Sr-Mg-Pd compound Sr3Mg7Pd4 (space group C2/m) by r²SCAN → E_f -0.45 eV/atom